Computed values

- Sr11EuBi12Cu12S36 [Pm]: DFT-HSE06 calculated band-gap energy 1.72 eV
- MnCaB₂O₆ [C2/c, no. 15]: DFT-r2SCAN D_calc 4.08 g/cc, decomposition energy (negative if stable) 80 meV/atom, energy of cohesion 6.05 eV atom⁻¹